{"compound": "trigonal Ca1 Cu1 Sn1", "space_group": "P31m, no. 157", "system": "neutral Ca self-interstitial, 27-atom cell, μi = μi(pure element)", "method": "HSE06 hybrid DFT", "remark": "doubtful: it includes the strain energy of another functional's geometry", "defect formation energy [eV]": 2.69}
{"compound": "Pt2Pd13", "space_group": "P-1", "system": "neutral Pd vacancy (site 1 of 7), 30-atom cell, Pd-rich", "method": "r2SCAN meta-GGA", "defect formation energy [eV]": 1.20}
{"compound": "Mg2LaNi9", "space_group": "R-3m", "system": "neutral Ni vacancy (site 1 of 3), 36-atom cell, from the pure elements", "method": "PET-OMat-S (machine-learned potential)", "defect formation energy [eV]": 1.59}
{"compound": "hexagonal Al1 Cu2 Hf1", "space_group": "P63/mmc, no. 194", "system": "neutral vacant Cu site, 32-atom cell, μi = μi(pure element)", "method": "r2SCAN+D3(BJ)-ATM", "defect formation energy [eV]": 1.45}
{"compound": "monoclinic Ga1 I4 In2 Na1", "space_group": "P2/m, no. 10", "system": "neutral I-on-Na antisite defect, 32-atom cell, μi = μi(pure element)", "method": "WC", "remark": "doubtful: it includes the strain energy of another functional's geometry", "defect formation energy [eV]": 2.69}
{"compound": "triclinic Ag3 As1 O4", "space_group": "P-1, no. 2", "system": "neutral vacant O site (site 3 of 4), 32-atom cell, μi = μi(pure element)", "method": "MACE-MPA-0 (machine-learned potential)", "defect formation energy [eV]": 1.95}
{"compound": "cubic Li1 Ru1 Si1 Ta1", "space_group": "F-43m, no. 216", "system": "neutral Si-on-Ru antisite defect, 32-atom cell, μi = μi(pure element)", "method": "DFT (PBEsol)", "remark": "doubtful", "defect formation energy [eV]": 5.01}
{"compound": "monoclinic In2 S5", "space_group": "Cc, no. 9", "system": "neutral S self-interstitial, 28-atom cell, In-rich growth conditions", "method": "DFT (PBEsol)", "defect formation energy [eV]": 1.82}
{"compound": "orthorhombic ordered In0.5Ga0.5As0.5Sb0.5", "space_group": "Pmm2, no. 25", "system": "neutral In-on-As antisite defect (site 3 of 3), 24-atom cell, μi = μi(pure element)", "method": "r2SCAN+D3(BJ)-ATM", "remark": "doubtful", "defect formation energy [eV]": 1.88}
{"compound": "orthorhombic ordered Ga0.25Al0.75P0.5As0.5", "space_group": "Cmm2, no. 35", "system": "neutral vacant P site, 32-atom cell, μi = μi(pure element)", "method": "PET-OMat-S+D3(BJ) (machine-learned potential)", "defect formation energy [eV]": 3.77}
{"compound": "tetragonal Mg1 Ni1 Pt2", "space_group": "P4/mmm, no. 123", "system": "neutral vacant Mg site, 32-atom cell, μi = μi(pure element)", "method": "r2SCAN+rVV10", "remark": "doubtful: it includes the strain energy of another functional's geometry", "defect formation energy [eV]": 3.11}
{"compound": "In6NAs5", "space_group": "P3m1", "system": "neutral In-on-As antisite (site 5 of 5), 36-atom cell, from the pure elements", "method": "DFT (PBEsol)", "defect formation energy [eV]": 1.94}
{"compound": "HfTa5W6", "space_group": "C2/m", "system": "neutral Ta vacancy (site 2 of 3), 24-atom cell, from the pure elements", "method": "MACE-MPA-0 (machine-learned potential)", "defect formation energy [eV]": 4.89}
{"compound": "tetragonal Nb1 Ta4 W11", "space_group": "P-4m2, no. 115", "system": "neutral vacant W site (site 3 of 7), 32-atom cell, μi = μi(pure element)", "method": "SG4", "remark": "doubtful: it includes the strain energy of another functional's geometry", "defect formation energy [eV]": 5.15}
{"compound": "TiMo3Se8", "space_group": "P-6m2", "system": "neutral Ti interstitial, 36-atom cell, from the pure elements", "method": "DFT-LDA", "remark": "doubtful: it includes the strain energy of another functional's geometry", "defect formation energy [eV]": -0.86}
{"compound": "trigonal C1 Cr1 Mo1 N1", "space_group": "P-3m1, no. 164", "system": "neutral N self-interstitial, 32-atom cell, μi = μi(pure element)", "method": "mBEEF", "remark": "doubtful: it includes the strain energy of another functional's geometry", "defect formation energy [eV]": 3.53}
{"compound": "Ca3FeN3", "space_group": "P63/m", "system": "neutral Fe vacancy, 28-atom cell, from the pure elements", "method": "HSE06 hybrid DFT", "remark": "doubtful: it includes the strain energy of another functional's geometry", "defect formation energy [eV]": 3.90}
{"compound": "monoclinic Ni1 O3 Si1", "space_group": "C2/c, no. 15", "system": "neutral vacant O site (site 1 of 3), 40-atom cell, μi = μi(pure element)", "method": "r2SCAN+rVV10", "remark": "doubtful: it includes the strain energy of another functional's geometry", "defect formation energy [eV]": 5.58}
{"compound": "tetragonal ordered In0.125Ga0.75Al0.125N", "space_group": "P-4m2, no. 115", "system": "neutral In-on-Ga antisite defect (site 1 of 2), 32-atom cell, μi = μi(pure element)", "method": "SG4", "defect formation energy [eV]": 1.52}
{"compound": "tetragonal Li1 O2 V1", "space_group": "I41/amd, no. 141", "system": "neutral Li self-interstitial, 32-atom cell, μi = μi(pure element)", "method": "HSE06 hybrid DFT", "remark": "doubtful: it includes the strain energy of another functional's geometry", "defect formation energy [eV]": 1.27}
{"compound": "cubic La1 Sc1 Zn4", "space_group": "F-43m, no. 216", "system": "neutral vacant Zn site, 24-atom cell, μi = μi(pure element)", "method": "r2SCAN meta-GGA", "defect formation energy [eV]": 1.42}
{"compound": "trigonal Ba3 S1 Se2", "space_group": "P-3m1, no. 164", "system": "neutral S-on-Se antisite defect, 24-atom cell, μi = μi(pure element)", "method": "PBEsol+D3(BJ)", "defect formation energy [eV]": -0.39}
{"compound": "cubic Ba2 H6 Os1", "space_group": "Fm-3m, no. 225", "system": "neutral vacant Ba site, 36-atom cell, μi = μi(pure element)", "method": "SCAN", "remark": "doubtful: it includes the strain energy of another functional's geometry", "defect formation energy [eV]": 5.84}
{"compound": "MnFeSi", "space_group": "P3m1", "system": "neutral Si-on-Mn antisite (14-fold site), 36-atom cell, from the pure elements", "method": "DFT (PBEsol)", "remark": "not the ground state", "defect formation energy [eV]": -0.65}
{"compound": "monoclinic Ni1 Sb4 Sn1 Zr10", "space_group": "C2, no. 5", "system": "neutral Ni-on-Zr antisite defect (6-fold site), 32-atom cell, μi = μi(pure element)", "method": "r2SCAN+rVV10", "defect formation energy [eV]": 1.53}
{"compound": "monoclinic Ga1 Ge7 Ti4", "space_group": "C2, no. 5", "system": "neutral Ga-on-Ge antisite defect (site 5 of 5), 48-atom cell, μi = μi(pure element)", "method": "HSE06 hybrid DFT", "remark": "doubtful: it includes the strain energy of another functional's geometry", "defect formation energy [eV]": -0.05}
{"compound": "monoclinic ordered Mg0.5Zn0.5S0.875Se0.125", "space_group": "Pm, no. 6", "system": "neutral vacant Zn site (site 3 of 4), 32-atom cell, μi = μi(pure element)", "method": "DFT-LDA", "remark": "doubtful: it includes the strain energy of another functional's geometry", "defect formation energy [eV]": 4.45}
{"compound": "monoclinic Ag2 Cs1 Hf1 Rb1 Se4", "space_group": "P2, no. 3", "system": "neutral Hf-on-Ag antisite defect (site 2 of 2), 36-atom cell, μi = μi(pure element)", "method": "HSE06 hybrid DFT", "remark": "doubtful: it includes the strain energy of another functional's geometry", "defect formation energy [eV]": 0.91}
{"compound": "tetragonal As3 Ca6 O2", "space_group": "I4/mmm, no. 139", "system": "neutral Ca self-interstitial, 33-atom cell, μi = μi(pure element)", "method": "DFT (PBEsol)", "defect formation energy [eV]": -1.40}
{"compound": "beta-LiFePO4", "system": "neutral vacant O site (3-fold site), 28-atom cell, μi = μi(pure element)", "method": "r2SCAN meta-GGA", "defect formation energy [eV]": 4.77}
{"compound": "KTe3O6F", "space_group": "R-3", "system": "neutral K vacancy, 44-atom cell, from the pure elements", "method": "BEEF-vdW", "remark": "doubtful: it includes the strain energy of another functional's geometry", "defect formation energy [eV]": 4.88}
{"compound": "triclinic Cs2 Sn1 Te4 Zn2", "space_group": "P-1, no. 2", "system": "neutral vacant Zn site, 27-atom cell, μi = μi(pure element)", "method": "DFT (PBEsol)", "defect formation energy [eV]": 1.09}